Simulation summary

We ran DFT (r2SCAN) on thortveitite-type scandium pyrogermanate (remark: doubtful) and found that its hole mass (harmonic mean over directions) is 3.939 m_e. We ran AM05 on MgSrO₄ in No. 5 (+1.5% biaxial strain in the (100) plane) and found that its hole mass (harmonic mean over directions) is 1.871 m_e. We ran DFT (r2SCAN) on VCa₂O₄ in No. 55 (spins ferromagnetic) and found that its hole mass (harmonic mean over directions) is 2.817 m_e and its largest spin moment on one atom is 1.008 μB. When Cd₄OS₃ in No. 31 is calculated with DFT (r2SCAN), the hole mass (harmonic mean over directions) is 0.391 m_e. When Rb2SnCl6 in Fm-3m (on the lattice of K2SnCl6) is calculated with WC (remark: doubtful), the hole mass (harmonic mean over directions) is 1.233 m_e. We ran hybrid DFT (HSE06) on TiMn₂ZnO₆ in No. 146 and found that its hole mass (harmonic mean over directions) is 3.103 m_e and its largest spin moment on one atom is 4.320 μB. When YAuSnS3 in Cmcm is calculated with DFT (r2SCAN), the hole mass (harmonic mean over directions) is 0.354 m_e. When Mg2MnCdSeTe3 in Pm is calculated with rSCAN (remark: not the ground state), the hole mass (harmonic mean over directions) is 0.454 m_e and the largest spin moment on one atom is 4.418 μB. When S in Cmcm (at 4.5 GPa) is calculated with r2SCAN+D3(BJ), the hole mass (harmonic mean over directions) is 0.401 m_e. When LaAsS4 in I41/a is calculated with TASK, the hole mass (harmonic mean over directions) is 1.031 m_e. When C₃H₆O in No. 14 (at 6 GPa) is calculated with r2SCAN+rVV10 (remark: doubtful), the hole mass (harmonic mean over directions) is 3.470 m_e. When Ga₂Sb₂Te₅Se in No. 1 is calculated with DFT (PBEsol) (remark: doubtful), the hole mass (harmonic mean over directions) is 0.590 m_e. We ran DFT (LDA) on Li₄Rb₃KTe₄ in No. 107 (-1% biaxial strain in the (001) plane) and found that its hole mass (harmonic mean over directions) is 0.680 m_e. We ran DFT (PBEsol) on HgAg₂SiS₂Te₂ in No. 5 (remark: doubtful) and found that its hole mass (harmonic mean over directions) is 0.803 m_e. When Cd₄Pb₂Se₃Te₃ in No. 8 (at 4.5 GPa) is calculated with DFT (r2SCAN), the hole mass (harmonic mean over directions) is 0.595 m_e. We ran DFT (LDA) on NbTaO₅ in No. 6 (+1.6% biaxial strain in the (001) plane) (remark: doubtful) and found that its hole mass (harmonic mean over directions) is 2.085 m_e.